Hf3SnO8 (P-43m) by PBEsol → bulk modulus B 230 GPa
Cu3NiO4 (C2/m) by r²SCAN+U → formation energy -0.84 eV per atom
Cu5S2Cl3 (C2) by r2SCAN → plasma energy (minimum over polarisation directions) 1.66 eV, intermediate principal plasma energy normalized to the largest 0.70, planar-surface αs 70 %, visible light transmittance of a film 200 nm thick 9 %, plasmonic FOM (−Re ε/Im ε) at 555 nm 0.00, R at 555 nm 12 %
V2Be3Si (R-3m) by r2SCAN → shear elastic modulus 183 GPa, elastic modulus 414 GPa